Calculated properties

thermal ALD of NiSi on Ni/Si-terminated NiSi(010) (axes b < a < c) from Ni(iPr-amd)2, then Si2Cl6, then H2, doses: 10 Pa for 2 s then 100 Pa for 10 s then 100 Pa for 10 s, with 5 s purges, iPr-amd: N,N'-diisopropylacetamidinate
functional: a mean-field microkinetic model on rev-vdW-DF2 (worse than guessing on published processes)
remark: this model missed its lab check; growth from the precursor alone may be false; the precursor already loosens a ligand as it lands; the model has no sink for the precursor's carbon, so any that stays limits growth; saturation is unsure, as dense layers rebuild the surface; self-limited growth, off the film's composition, with solid Si3N4 favoured
net growth per cycle (GPC) of Ni at 300 °C: 1.0 atoms/nm²
net growth per cycle (GPC) of Si at 300 °C: 0.51 atoms/nm²
net growth per cycle (GPC) of Ni at 400 °C: 1.6 atoms/nm²
net growth per cycle (GPC) of Si at 400 °C: 0.97 atoms/nm²

thermal ALD of Ni on Ni(111) from Ni(acac)2, then AlH3(N(CH3)3), doses: 10 Pa for 2 s then 100 Pa for 10 s, with 5 s purges, acac: acetylacetonate
functional: a mean-field microkinetic model on optB88-vdW//rev-vdW-DF2 (worse than guessing on published processes)
remark: this model missed its lab check; the model has no sink for the precursor's carbon, so any that stays limits growth; the cycles deposit an excess of the co-reactant's metal, with solid Al2O3 favoured; the co-reactant alone keeps depositing its own metal
net growth per cycle (GPC) of Ni at 100 °C: 0.00 atoms/nm²

thermal ALD of Ni2Si on Ni-terminated δ-Ni2Si(100) (axes b < a < c) from Ni(iPr-dad)2, then Si2Cl6, then H2, doses: 10 Pa for 2 s then 100 Pa for 10 s then 100 Pa for 10 s, with 5 s purges, iPr-dad: 1,4-diisopropyl-1,4-diazabutadiene
functional: a mean-field microkinetic model on rev-vdW-DF2 (worse than guessing on published processes)
remark: this model missed its lab check; growth from the precursor alone may be false; the model has no sink for the precursor's carbon, so any that stays limits growth; some by-products' volatility is assumed; no growth of Ni2Si, with solid Si3N4 favoured; that may be false, as this functional puts deposition too far uphill
net growth per cycle (GPC) of Ni at 100 °C: 0.012 atoms/nm²
net growth per cycle (GPC) of Si at 100 °C: 0.0072 atoms/nm²